First-principles data

Compound	Symmetry	Theory	Result
Ba6Sr2Pt	Fm-3m	r²SCAN	electrons per atom (filled shells, Ba 5p) 6.0; band centre from the Fermi level (filled shells, Ba 5p) -14.59 eV; electrons per atom (filled shells, Pt 5d) 9.5; band centre from the Fermi level (filled shells, Pt 5d) -3.25 eV
palladium indium phosphide (Pd$_{5}$InP)	P4/mmm, #123	r²SCAN	electrons per atom (filled shells, P 3p) 3.5; band centre from the Fermi level (filled shells, P 3p) -5.35 eV
C$_{8}$H$_{8}$NO$_{9}$Pr	P$\bar{1}$, #2	r2SCAN+rVV10	bulk modulus 32 GPa
intermetallic VGaAl	I4/mmm, #139	r²SCAN	nearest neighbours (Ga–Al) 2.55 Å; nearest neighbours (V–Ga) 2.66 Å
potassium lead plutonium bromide (K$_{2}$PbPuBr$_{8}$)	P2/m, #10	r2SCAN+rVV10	magnetic moment 0.00 μB per atom
CsSb(SO$_{4}$)$_{2}$	P2$_{1}$2$_{1}$2$_{1}$, #19	r2SCAN shifted to the HSE06 gap	refractive index at 589 nm (along a) 1.76; refractive index at 589 nm (along b) 1.74; refractive index at 589 nm (along c) 1.71
cesium scandium chromium selenide (Cs$_{3}$Sc$_{2}$CrSe$_{6}$)	C2/m, #12	r2SCAN+rVV10	other spins edge below the valence band top 0.04 eV; other spins edge above the conduction band bottom 0.13 eV
Ni$_{3}$GeS	Pmc2$_{1}$, #26	r²SCAN	unscreened plasma energy of free electrons 2.89 eV; least unscreened plasma energy over polarisations 2.07 eV; lowest plasmon 19.95 eV; plasmonic quality −ε1/ε2 at 633 nm 0.04; sunlight absorbed by an opaque piece 43 %; daylight through a 10 nm film 24 %
CaBiNiO(PO$_{4}$)$_{2}$	Pnma, #62	r2SCAN+U	volume 12.8 Å³ per atom
Ca2Ru3RhSi4	P-4m2	r²SCAN	mean Bader charge (Ca) 1.43 e; mean Bader charge (Ru) -1.04 e; mean Bader charge (Rh) -1.09 e; mean Bader charge (Si) 0.34 e
intermetallic HfNb$_{4}$In	Cmmm, #65	r²SCAN	permittivity at 633 nm (ε1) -4.3; permittivity at 633 nm (ε2) 24
intermetallic SrPb	Cmcm, #63	r²SCAN	shear modulus 19.2 GPa; Young's modulus 47.9 GPa; Poisson ratio 0.25; density 6.70 g/cm³; hydrostatic bulk modulus 31.5 GPa; universal anisotropy index 0.54